Computed values

PBEsol gives random substitution of cobalt by nickel in CoSi2 [Fm-3m, #225] (25.1 per 100 lattice sites, or 75% of the Co sites) a typical d_NN(Co–Co) of 3.79 Å, a typical shortest Co–Ni distance for each Co atom of 3.77 Å, a typical shortest Co–Si distance for each Co atom of 2.29 Å, a typical d_NN(Ni–Ni) of 3.77 Å, a typical shortest Ni–Si distance for each Ni atom of 2.31 Å and a typical d_NN(Si–Si) of 2.66 Å.